## Mo2TeSe3 in P-6m2
r2SCAN+rVV10 shifted to the HSE06 gap results
real part of the refractive index at 589 nm with the electric field perpendicular to c: 4.86
refractive index n in the crystallographic c direction at λ = 589 nm: 3.72

## Ba5P2O2 in Ima2, No. 46
r2SCAN+rVV10 results
me*: 0.43 m_e

## Cs2NiP2 in Cmcm, No. 63
r2SCAN+rVV10 shifted to the HSE06 gap results
computed absorption onset relative to the band gap: 0.44 eV
photon energy hν at the 10 per micron onset of direct absorption: 2.39 eV
coefficient of direct absorption for 589 nm light: 1.6 per μm
maximum theoretical PV efficiency for a 0.5-micrometer-thick absorber (direct absorption only): 16.1 %

## CsBeCrSe3 in Cmcm, No. 63
r2SCAN+rVV10 results
magnetic moment per atom: 0.0 μ_B/atom

## RbKRuO4 in P21/m, No. 11
DFT (r2SCAN) results
heat of formation: -1.5 eV per atom

## VSnSb in Fddd
DFT (r2SCAN) results
V 3d PDOS at EF (states/eV/V atom): 1.19
Sn 5s PDOS at EF (states/eV/Sn atom): 0.017
Sn 5p PDOS at EF (states/eV/Sn atom): 0.18
Sb 5s PDOS at EF (states/eV/Sb atom): 0.031
Sb 5p PDOS at EF (states/eV/Sb atom): 0.14

## LiAg2ZnCl6 in P1, No. 1
DFT (r2SCAN) results
V/N: 23 Å^3/atom

## HfRuPtZn in F-43m, No. 216
hybrid DFT (HSE06) results
computed Eg: 0.0 eV